harmonic transition-state theory on r2SCAN+rVV10//rev-vdW-DF2 predicts that the decomposition of H₂O* to OH* + H* over Ru(0001) in the presence of coadsorbed cyclopentadienyl (Cp) at 1.9 nm⁻² (1.59 nm² cell) (remark: the same calculation in rev-vdW-DF2 missed its lab check on clean surfaces' barriers) has a log₁₀ of the forward rate constant k_f (s⁻¹) at 200 °C of 7.4, a log₁₀ of the forward rate constant k_f (s⁻¹) at 300 °C of 8.3, a log₁₀ of the forward rate constant k_f (s⁻¹) at 400 °C of 8.9 and a log10 of the backward rate constant in site⁻¹ s⁻¹ at 300 °C and unit coverages of 2.6.
DD-r2SCAN gives a La-for-Hf substitution adjacent to a C-for-O substitution in monoclinic hafnium oxide (in its lowest form at each charge) (remark: its two charges lie on unlike sites or axes; not checked against measurements) a (2-/-) thermodynamic transition level above the valence band edge of 4.02 eV, a d(E_T − E_V)/dp, -1/-2 level of 28 meV/GPa and a pressure dependence of the (-1/-2) level depth below E_C, d(E_C − E_T)/dP of -20 meV/GPa.